Simulation summary

amorphous In-Ga-Zn oxide (In:Ga:Zn = 10:1:1), O atom (bonded to 4 In at 2.13 to 2.46 Å), defect-free, quenched sample 7
functional: r2SCAN with semicore states
remark: such values missed their lab check; a learned potential made the glass
nuclear quadrupole coupling constant C_Q of ¹⁷O: -3.82 MHz

amorphous In-Ga-Zn-O (In:Ga:Zn = 3:2:1), O atom (bonded to 2 In, 1 Ga and 1 Zn; 3.55 Å from the defect) at interstitial H (charge -1; as H on metal; nearest metals Ga at 1.7 Å, In at 2.1 Å, In at 2.1 Å, In at 2.9 Å and Ga at 3.2 Å)
functional: HSE06 on r2SCAN geometries
remark: such values missed their lab check; a learned potential made the glass; usually not the lowest form at this charge
nuclear quadrupole coupling constant C_Q of ¹⁷O: 2.98 MHz

amorphous In-Zn oxide (In:Zn = 1:5), O atom (bonded to 1 In and 3 Zn; 3.11 Å from the defect) at an O vacancy holding one H (charge +1; as H on metal; the missing O was bonded to 4 Zn; nearest metals Zn at 1.9 Å, Zn at 1.9 Å, Zn at 2.1 Å, Zn at 2.6 Å and Zn at 3.2 Å)
functional: LAK on r2SCAN geometries
remark: such values missed their lab check; a learned potential made the glass; the sign means little, as η is near 1
nuclear quadrupole coupling constant C_Q of ¹⁷O: -1.99 MHz

a-GaZnO (Ga:Zn = 2:1), O atom (of a hydroxyl; neighbours Ga at 1.92 Å (which has 4 O), Zn at 2.05 Å (3 O), Zn at 2.28 Å (5 O); H at 1.008 Å; 1.01 Å from the defect) at interstitial H (charge -1; as a hydroxyl; nearest metals Ga at 2.3 Å, Zn at 2.4 Å, Ga at 2.5 Å, Ga at 2.5 Å and Zn at 2.7 Å)
functional: HSE06 on r2SCAN geometries
remark: such values missed their lab check; a learned potential made the glass; metals trap two of the electrons; includes a lasting rearrangement of the glass; the sign means little, as η is near 1
nuclear quadrupole coupling constant C_Q of ¹⁷O: 3.68 MHz
EFG tensor asymmetry: 0.94

amorphous In-Ga oxide (In:Ga = 2:1), O atom (bonded to 3 In and 1 Ga at 1.90 to 2.30 Å), defect-free, quenched sample 5
functional: r2SCAN with semicore states
remark: such values missed their lab check; a learned potential made the glass
nuclear quadrupole coupling constant C_Q of ¹⁷O: 3.25 MHz

amorphous Ga₂O₃, O atom (neighbours Ga at 1.80 Å (which has 3 O), Ga at 1.83 Å (4 O), Ga at 2.17 Å (5 O); 2.6 Å from the defect) at an O vacancy holding two H (charge 0; as two H on metals; the missing O was bonded to 3 Ga; nearest metals Ga at 1.8 Å, Ga at 1.9 Å, Ga at 2.0 Å, Ga at 2.8 Å and Ga at 3.2 Å)
functional: LAK on r2SCAN geometries
remark: such values missed their lab check; a learned potential made the glass
nuclear quadrupole coupling constant C_Q of ¹⁷O: 5.47 MHz
EFG tensor asymmetry: 0.28

amorphous In-Ga-Zn oxide (In:Ga:Zn = 3:1:2), O atom (bonded to 3 In and 1 Zn; 3.32 Å from the defect) at an O vacancy (charge +2; the missing O was bonded to 2 In, 1 Ga and 1 Zn; nearest metals In at 2.0 Å, Ga at 2.1 Å, In at 2.6 Å, Zn at 2.8 Å and Zn at 3.2 Å)
functional: LAK on r2SCAN geometries
remark: such values missed their lab check; a learned potential made the glass; includes a lasting rearrangement of the glass
nuclear quadrupole coupling constant C_Q of ¹⁷O: 2.38 MHz

amorphous In-Ga oxide (In:Ga = 3:1), O atom (bonded to 3 In; 1.73 Å from the defect) at interstitial H (charge +1; as a hydroxyl; nearest metals Ga at 2.4 Å, In at 2.6 Å, In at 2.7 Å, In at 2.9 Å and In at 3.1 Å)
functional: DFT (r2SCAN)
remark: such values missed their lab check; a learned potential made the glass
nuclear quadrupole coupling constant C_Q of ¹⁷O: 3.88 MHz
EFG tensor asymmetry: 0.72

amorphous In-Ga-Zn-O (In:Ga:Zn = 1:3:6), O atom (bonded to 1 Ga and 3 Zn; 3.52 Å from the defect) at interstitial H (charge -1; as a hydroxyl; nearest metals Zn at 2.5 Å, Ga at 2.5 Å, Zn at 2.5 Å, Ga at 2.7 Å and Zn at 3.0 Å)
functional: DFT (r2SCAN)
remark: such values missed their lab check; a learned potential made the glass; metals trap two of the electrons, and in HSE06 such forms are almost never as stable as charge +1; includes a lasting rearrangement of the glass
nuclear quadrupole coupling constant C_Q of ¹⁷O: 1.54 MHz
EFG tensor asymmetry: 0.39

amorphous In-Ga-Zn-O (In:Ga:Zn = 1:2:1), O atom (neighbours Ga at 1.87 Å (which has 5 O), Ga at 1.88 Å (3 O), In at 2.08 Å (5 O); 2.57 Å from the defect) at an O vacancy (charge 0; the missing O was bonded to 1 In and 2 Ga; nearest metals Ga at 1.6 Å, Ga at 1.6 Å, In at 2.9 Å, Ga at 3.1 Å and Zn at 3.1 Å)
functional: DFT (r2SCAN)
remark: such values missed their lab check; a learned potential made the glass
nuclear quadrupole coupling constant C_Q of ¹⁷O: 4.16 MHz
EFG tensor asymmetry: 0.21

a-GaZnO (Ga:Zn = 1:1), O atom (bonded to 2 Ga and 1 Zn at 1.81 to 1.95 Å), pristine, quenched model 5
functional: LAK on r2SCAN geometries
remark: such values missed their lab check; a learned potential made the glass
nuclear quadrupole coupling constant C_Q of ¹⁷O: 4.54 MHz

amorphous Ga-Zn oxide (Ga:Zn = 1:5), O atom (bonded to 1 Ga and 2 Zn at 1.81 to 1.93 Å), defect-free, quenched sample 7
functional: r2SCAN with semicore states
remark: such values missed their lab check; a learned potential made the glass
nuclear quadrupole coupling constant C_Q of ¹⁷O: 3.82 MHz

amorphous In-Ga-Zn-O (In:Ga:Zn = 1:3:2), O atom (bonded to 1 In, 1 Ga and 1 Zn at 1.83 to 2.20 Å), pristine, quenched model 8
functional: r2SCAN with semicore states
remark: such values missed their lab check; a learned potential made the glass
nuclear quadrupole coupling constant C_Q of ¹⁷O: 4.87 MHz

a-InZnO (In:Zn = 1:2), O atom (bonded to 2 In and 2 Zn; 3.29 Å from the defect) at an O vacancy with one H 2.6 Å away (charge -1; as H on metal; the missing O was bonded to 2 In and 1 Zn; the metals nearest to the vacant site are Zn at 1.7 Å, In at 1.7 Å, In at 1.9 Å, In at 3.2 Å and Zn at 3.7 Å)
functional: HSE06 on r2SCAN geometries
remark: such values missed their lab check; a learned potential made the glass; metals trap two of the electrons, and in HSE06 such forms are almost never as stable as charge +1
nuclear quadrupole coupling constant C_Q of ¹⁷O: 1.36 MHz

amorphous In-Ga-Zn-O (In:Ga:Zn = 2:1:1), O atom (bonded to 2 In, 1 Ga and 1 Zn; 2.84 Å from the defect) at an O vacancy holding one H (charge +1; as H on metal; the missing O was bonded to 1 In, 2 Ga and 1 Zn; nearest metals Ga at 1.8 Å, Zn at 1.8 Å, In at 2.2 Å, Ga at 2.9 Å and In at 3.7 Å)
functional: LAK on r2SCAN geometries
remark: such values missed their lab check; a learned potential made the glass
nuclear quadrupole coupling constant C_Q of ¹⁷O: 2.11 MHz

amorphous In-Ga-Zn-O (In:Ga:Zn = 5:1:6), O atom (bonded to 1 In, 1 Ga and 2 Zn; 3.08 Å from the defect) at an O vacancy with one H 2.7 Å away (charge -1; as H on metal; the missing O was bonded to 1 In and 3 Zn; the metals nearest to the vacant site are Zn at 1.6 Å, Zn at 1.8 Å, In at 2.0 Å, Zn at 2.2 Å and Zn at 3.1 Å)
functional: LAK on r2SCAN geometries
remark: such values missed their lab check; a learned potential made the glass; it may ionize in a larger cell; metals trap two of the electrons, and in HSE06 such forms are almost never as stable as charge +1
nuclear quadrupole coupling constant C_Q of ¹⁷O: -3.62 MHz

amorphous In2O3, O atom (bonded to 4 In; 3.86 Å from the defect) at an O vacancy (charge +2; the missing O was bonded to 4 In; nearest metals In at 2.2 Å, In at 2.6 Å, In at 2.7 Å, In at 2.8 Å and In at 3.6 Å)
functional: LAK on r2SCAN geometries
remark: such values missed their lab check; a learned potential made the glass; includes a lasting rearrangement of the glass
nuclear quadrupole coupling constant C_Q of ¹⁷O: -1.86 MHz

a-InGaO (In:Ga = 1:5), O atom (bonded to 3 Ga; 3.68 Å from the defect) at an O vacancy (charge +2; the missing O was bonded to 1 In and 2 Ga; nearest metals Ga at 2.2 Å, Ga at 2.4 Å, Ga at 2.8 Å, Ga at 2.8 Å and In at 2.9 Å)
functional: LAK on r2SCAN geometries
remark: such values missed their lab check; a learned potential made the glass
nuclear quadrupole coupling constant C_Q of ¹⁷O: 4.83 MHz

underdense amorphous InGaZnO₄ of density 5.53 g/cm³, O atom (bonded to 1 In, 1 Ga and 2 Zn; 3.89 Å from the defect) at interstitial H (charge +1; as a hydroxyl; nearest metals Ga at 2.3 Å, Zn at 2.3 Å, Zn at 2.7 Å, Ga at 2.8 Å and In at 3.0 Å)
functional: LAK on r2SCAN geometries
remark: such values missed their lab check; a learned potential made the glass
nuclear quadrupole coupling constant C_Q of ¹⁷O: 2.60 MHz

a-InZnO (In:Zn = 1:1), O atom (bonded to 2 In and 1 Zn; 3.66 Å from the defect) at interstitial H (charge -1; as a hydroxyl; nearest metals Zn at 2.3 Å, In at 2.5 Å, Zn at 2.5 Å, Zn at 2.7 Å and In at 3.0 Å)
functional: DFT (r2SCAN)
remark: such values missed their lab check; a learned potential made the glass; it may ionize in a larger cell; metals trap two of the electrons, and in HSE06 such forms are almost never as stable as charge +1; includes a lasting rearrangement of the glass
nuclear quadrupole coupling constant C_Q of ¹⁷O: 5.50 MHz
EFG tensor asymmetry: 0.34

a-GaZnO (Ga:Zn = 5:1), O atom (bonded to 2 Ga and 1 Zn; 3.31 Å from the defect) at interstitial H (charge +1; as a hydroxyl; nearest metals Ga at 2.3 Å, Ga at 2.8 Å, Ga at 2.9 Å, Zn at 2.9 Å and Ga at 3.1 Å)
functional: HSE06 on r2SCAN geometries
remark: such values missed their lab check; a learned potential made the glass; the sign means little, as η is near 1
nuclear quadrupole coupling constant C_Q of ¹⁷O: 6.25 MHz

amorphous In-Ga-Zn-O (In:Ga:Zn = 1:4:1), O atom (bonded to 3 Ga; to 4 Ga without the defect; 3.64 Å from the defect) at an O vacancy (charge +2; the missing O was bonded to 2 Ga and 1 Zn; nearest metals Ga at 1.6 Å, Ga at 2.4 Å, Zn at 2.7 Å, Ga at 3.0 Å and Ga at 3.5 Å)
functional: DFT (r2SCAN)
remark: such values missed their lab check; a learned potential made the glass; includes a lasting rearrangement of the glass
nuclear quadrupole coupling constant C_Q of ¹⁷O: 6.05 MHz
EFG tensor asymmetry: 0.12

a-InGaO (In:Ga = 1:2), O atom (bonded to 3 Ga; 2.85 Å from the defect) at an O vacancy holding one H (charge -1; as H on metal; the missing O was bonded to 2 In and 1 Ga; nearest metals In at 1.9 Å, In at 1.9 Å, Ga at 1.9 Å, In at 3.3 Å and Ga at 3.5 Å)
functional: LAK on r2SCAN geometries
remark: such values missed their lab check; a learned potential made the glass; metals trap two of the electrons, and in HSE06 such forms are almost never as stable as charge +1
nuclear quadrupole coupling constant C_Q of ¹⁷O: 4.51 MHz

amorphous In-Ga-Zn oxide (In:Ga:Zn = 4:1:1), O atom (bonded to 2 In and 1 Zn; 3.73 Å from the defect) at an O vacancy holding two H (charge +2; as one H on metal and a hydroxyl; the missing O was bonded to 4 In; nearest metals In at 2.1 Å, In at 2.3 Å, In at 2.5 Å, In at 2.6 Å and Ga at 3.3 Å)
functional: LAK on r2SCAN geometries
remark: such values missed their lab check; a learned potential made the glass
nuclear quadrupole coupling constant C_Q of ¹⁷O: 4.68 MHz

amorphous In-Ga-Zn-O (In:Ga:Zn = 1:1:4), O atom (bonded to 1 In and 3 Zn; 2.68 Å from the defect) at an O vacancy with one H 3.6 Å away (charge -1; as H on metal; the missing O was bonded to 2 In and 2 Zn; the metals nearest to the vacant site are In at 1.8 Å, In at 2.1 Å, Zn at 2.3 Å, Zn at 2.4 Å and In at 3.5 Å)
functional: HSE06 on r2SCAN geometries
remark: such values missed their lab check; a learned potential made the glass; it may ionize in a larger cell; metals trap two of the electrons, and in HSE06 such forms are almost never as stable as charge +1
nuclear quadrupole coupling constant C_Q of ¹⁷O: 1.68 MHz

amorphous Ga-Zn oxide (Ga:Zn = 1:2), O atom (bonded to 1 Ga and 2 Zn; 3.59 Å from the defect) at an O vacancy holding one H (charge -1; as H on metal; the missing O was bonded to 1 Ga and 3 Zn; nearest metals Zn at 1.8 Å, Zn at 1.9 Å, Zn at 1.9 Å, Ga at 2.3 Å and Zn at 3.2 Å)
functional: HSE06 on r2SCAN geometries
remark: such values missed their lab check; a learned potential made the glass; metals trap two of the electrons, and in HSE06 such forms are almost never as stable as charge +1; the sign means little, as η is near 1
nuclear quadrupole coupling constant C_Q of ¹⁷O: 3.87 MHz

a-InZnO (In:Zn = 2:1), O atom (bonded to 3 In and 1 Zn; 2.88 Å from the defect) at an O vacancy holding one H (charge +1; as H on metal; the missing O was bonded to 2 In and 2 Zn; nearest metals Zn at 2.2 Å, Zn at 2.3 Å, In at 2.3 Å, In at 2.6 Å and In at 3.0 Å)
functional: LAK on r2SCAN geometries
remark: such values missed their lab check; a learned potential made the glass
nuclear quadrupole coupling constant C_Q of ¹⁷O: -3.46 MHz

a-InGaO (In:Ga = 1:1), O atom (bonded to 3 In and 1 Ga; 2.76 Å from the defect) at an O vacancy holding one H (charge +1; as H on metal; the missing O was bonded to 2 In and 2 Ga; nearest metals Ga at 1.6 Å, In at 2.2 Å, In at 2.3 Å, Ga at 2.6 Å and Ga at 3.6 Å)
functional: HSE06 on r2SCAN geometries
remark: such values missed their lab check; a learned potential made the glass
nuclear quadrupole coupling constant C_Q of ¹⁷O: -1.83 MHz

amorphous In-Ga-Zn-O (In:Ga:Zn = 1:1:2), O atom (bonded to 1 In, 1 Ga and 1 Zn; 3.35 Å from the defect) at an O vacancy with one H 2.1 Å away (charge -1; as H on metal; the missing O was bonded to 1 Ga and 3 Zn; the metals nearest to the vacant site are Ga at 1.5 Å, Zn at 1.7 Å, Zn at 1.8 Å, Zn at 2.0 Å and Zn at 3.3 Å)
functional: HSE06 on r2SCAN geometries
remark: such values missed their lab check; a learned potential made the glass; it may ionize in a larger cell; metals trap two of the electrons, and in HSE06 such forms are almost never as stable as charge +1
nuclear quadrupole coupling constant C_Q of ¹⁷O: 5.78 MHz

amorphous In-Ga-Zn-O (In:Ga:Zn = 2:3:1), O atom (neighbours Ga at 1.94 Å (which has 5 O), In at 2.12 Å (6 O), Ga at 2.14 Å (5 O), In at 2.25 Å (5 O); 3.74 Å from the defect) at an O vacancy holding one H (charge +1; as H on metal; the missing O was bonded to 1 In and 2 Ga; nearest metals Ga at 1.8 Å, In at 2.2 Å, Ga at 2.5 Å, Ga at 3.4 Å and Ga at 3.8 Å)
functional: HSE06 on r2SCAN geometries
remark: such values missed their lab check; a learned potential made the glass; the sign means little, as η is near 1
nuclear quadrupole coupling constant C_Q of ¹⁷O: -2.57 MHz
EFG tensor asymmetry: 0.99

amorphous In-Ga-Zn-O (In:Ga:Zn = 2:1:3), O atom (neighbours Ga at 1.84 Å (which has 4 O), In at 2.11 Å (5 O), In at 2.17 Å (5 O); 2.37 Å from the defect) at an O vacancy holding one H (charge +1; as H on metal; the missing O was bonded to 1 In, 1 Ga and 2 Zn; nearest metals Zn at 1.8 Å, Zn at 1.9 Å, In at 2.2 Å, Ga at 2.3 Å and Zn at 3.4 Å)
functional: HSE06 on r2SCAN geometries
remark: such values missed their lab check; a learned potential made the glass; the sign means little, as η is near 1
nuclear quadrupole coupling constant C_Q of ¹⁷O: 2.86 MHz
EFG tensor asymmetry: 0.81

amorphous In-Ga-Zn-O (In:Ga:Zn = 5:1:3), O atom (neighbours Ga at 1.88 Å (which has 4 O), Zn at 1.89 Å (3 O), Zn at 1.93 Å (4 O); 2.51 Å from the defect) at an O vacancy holding one H (charge -1; as H on metal; the missing O was bonded to 2 In and 2 Zn; nearest metals In at 1.7 Å, In at 2.0 Å, Zn at 2.3 Å, Zn at 2.9 Å and Ga at 3.6 Å)
functional: DFT (r2SCAN)
remark: such values missed their lab check; a learned potential made the glass; it may ionize in a larger cell; metals trap two of the electrons, and in HSE06 such forms are almost never as stable as charge +1
nuclear quadrupole coupling constant C_Q of ¹⁷O: 5.00 MHz
EFG tensor asymmetry: 0.65